We ran RPBE on r2SCAN geometries on dissolved Ru in TiN (Fm-3m) (rich limits set by the pure elements or spontaneous vacancies, ignoring other compounds) (remark: not checked against measurements) and found that its equilibrium activation energy for diffusion by the interstitial mechanism, relative to its most stable site (Ti-rich limit) is 5.84 eV and its equilibrium activation energy for diffusion by the interstitial mechanism, relative to its most stable site (N-rich limit) is 7.60 eV.

When Ag in solid solution in MoSi2 (#139) (rich limits from the elemental reference phases or the onset of spontaneous vacancy formation, neglecting secondary compound phases) is calculated with PBEsol on r2SCAN geometries (remark: not checked against measurements; may not be converged with the cell's size; this route is in doubt), the equilibrium activation energy for diffusion by the interstitial mechanism, relative to its most stable site (Mo-rich limit) is 7.05 eV and the equilibrium activation energy for diffusion by the interstitial mechanism, relative to its most stable site (Si-rich limit) is 6.81 eV.